{"compound": "Ba5Sn", "space_group": "P4/mmm", "system": "on the lattice of Ba5Ga", "method": "r²SCAN", "remark": "doubtful", "DOS near E_F (about ±0.2 eV) [states/eV per atom]": 1.429}
{"compound": "U3O8", "space_group": "Cmmm", "system": "+2.25% biaxial strain in the (010) plane", "method": "WC", "remark": "doubtful", "DOS near E_F (about ±0.4 eV) [states/eV per atom]": 0.868, "spin polarisation of the electronic states near the Fermi level [%]": 70.83}
{"compound": "LaCuZnGe2", "space_group": "I-4m2", "system": "on the lattice of SrCuZnGe2", "method": "GGA-PBEsol", "DOS near E_F (about ±0.2 eV) [states/eV per atom]": 0.465}
{"compound": "InCdZn2Ca2Ba", "space_group": "R3m", "method": "HSE", "formation energy [eV/atom]": -0.29}
{"compound": "Ga5FeZr", "space_group": "P4/mmm", "method": "GGA-PBEsol", "reflectance at 589 nm [%]": 48.58, "real part of the complex refractive index at 589 nm": 4.053, "Im(ñ) at 589 nm": 2.449, "real part of the complex refractive index at 193 nm": 1.286, "Im(ñ) at 193 nm": 2.903}
{"compound": "RbBiS2", "space_group": "R3m", "method": "r²SCAN", "elastic constant C33 [GPa]": 75.11, "elastic constant C44 [GPa]": 21.48, "Poisson's ratio (Voigt–Reuss–Hill average)": 0.269, "longitudinal wave velocity of the polycrystalline aggregate [km/s]": 3.710, "transverse sound velocity v_t of the polycrystalline aggregate [km/s]": 2.084, "θ_D from the mean sound velocity [K]": 224.8}
{"compound": "Zr4CoPdP2", "space_group": "Pm", "method": "GGA-PBEsol", "atomic volume [Å^3/atom]": 16.9}
{"compound": "VMoSi", "space_group": "Pnma", "method": "HSE", "theoretical band gap [eV]": 0.00}